Calculated properties

[r2SCAN meta-GGA] Ba2LaTaO6 in I4/m: ρ = 7.09 g/cm³, energy relative to the most stable decomposition products = -30 meV/atom, cohesive energy per atom = 6.68 eV per atom
[DFT (PBE)] CaHf₂SnO₆ in R-3, No. 148: ρ = 5.92 g/cm³, energy relative to the most stable decomposition products = 39 meV/atom, cohesive energy per atom = 6.58 eV per atom
[r2SCAN meta-GGA] BeV₂O₆ in I4/mmm, No. 139: ρ = 1.68 g/cm³, cohesive energy per atom = 5.91 eV per atom
[r2SCAN meta-GGA] LaAg₂ in Imma, No. 74: ρ = 8.04 g/cm³, cohesive energy per atom = 3.52 eV per atom, electronic DOS g(EF) = 0.79 per eV per atom
[r2SCAN meta-GGA] NaFe₂O₃ in P-3m1, No. 164: ρ = 4.89 g/cm³, energy relative to the most stable decomposition products = 75 meV/atom, cohesive energy per atom = 4.75 eV per atom, electronic DOS g(EF) = 0.35 per eV per atom
[r2SCAN meta-GGA] K₂CoO₂ in Ibam, No. 72: ρ = 3.39 g/cm³, cohesive energy per atom = 3.69 eV per atom
[r2SCAN meta-GGA] Rb₂MgMnF₆ in Fm-3m, No. 225: ρ = 4.26 g/cm³, energy relative to the most stable decomposition products = 0 meV/atom, cohesive energy per atom = 4.44 eV per atom
[DFT (PBE)] GdMgZn in P-62m, No. 189: ρ = 5.85 g/cm³, energy relative to the most stable decomposition products = -15 meV/atom, cohesive energy per atom = 2.37 eV per atom, electronic DOS g(EF) = 0.77 per eV per atom
[r2SCAN meta-GGA] EuGaGe in P-3m1: ρ = 7.02 g/cm³, energy relative to the most stable decomposition products = 17 meV/atom, cohesive energy per atom = 3.66 eV per atom, electronic DOS g(EF) = 0.54 per eV per atom
[vdW-DF3-opt2] TlOBr in R-3m: ρ = 8.01 g/cm³, energy relative to the most stable decomposition products = 22 meV/atom
[r²SCAN+rVV10] Zn₂NBr in Pna2₁, No. 33: ρ = 5.29 g/cm³, energy relative to the most stable decomposition products = -101 meV/atom, cohesive energy per atom = 2.93 eV per atom
[r2SCAN meta-GGA] MgPtAu₄ in P-6, No. 174: ρ = 16.41 g/cm³, cohesive energy per atom = 3.78 eV per atom, electronic DOS g(EF) = 0.32 per eV per atom